Calculated properties

pristine (100) surface of TiN, H2 adsorbed on a full inhibitor layer of octylphosphonic acid (bound by OctPO3H2 → PC8H18O3* + ½ H2; 5.0 per nm²), 1.78 nm² cell by rev-vdW-DF2//r²SCAN+rVV10 (remark: r2SCAN+rVV10 missed its lab check on layers' densities and losses) => ΔE_ads for the molecularly adsorbed state (negative = stable) -0.07 eV
amorphous SiO2 with 4.1 OH/nm², reaction C10H23Si* + H2O → C10H24OSi + H* at a full inhibitor layer of (dimethylamino)dimethyl(octyl)silane (bound by SiMe2(nOct)(NMe2) + H* → SiC10H23* + C2H7N; 2.8 per nm²), 1.45 nm² cell by r²SCAN+rVV10 (remark: one patch of a glass that a learned potential made; the reference surface relaxed to a lower form; the slab has a lower form) => dTS(Si–O) of the bond formed in the reaction 1.84 Å, dTS(H–O) of the bond formed in the reaction 1.51 Å, O–H separation at the saddle point for the bond that breaks 1.03 Å, Si–O separation at the saddle point for the bond that breaks 2.11 Å, lower limit on the imaginary-mode wavenumber at the TS 200 1/cm, ΔE_ZPE of the transition state with respect to the isolated reactants 0.09 eV
amorphous HfO2 with 6.7 OH per nm², reaction [C6H6N]* + LaCp3 → C5H5* + [C6H6N]La(C5H5)2 (LaCp3 = tris(cyclopentadienyl)lanthanum) at a full inhibitor layer of aniline (bound by aniline + OH* → C6H6N* + H2O; 4.2 per nm²), 1.19 nm² cell by HSE06-D3(BJ)//r²SCAN+rVV10 (remark: not checked against measurements; from a constrained structure, not a true saddle; one patch of a glass that a learned potential made; the constraint may raise the top) => transition-state energy referenced to the reactants at infinite separation 1.47 eV, activation energy Ea referenced to the adsorbed state 2.40 eV
bare Ru(0001), RuO4 adsorbed on a full inhibitor layer of benzaldehyde (bound by benzaldehyde → C7H5O* + ½ H2; 2.5 per nm²), 1.57 nm² cell by r²SCAN+rVV10 => shortest distance from the molecule's O to the surface's Ru 2.15 Å, height of the precursor Ru atom above the topmost heavy atom of the undisturbed layer -1.8 Å, q_Bader of the adsorbed molecule -1.26 e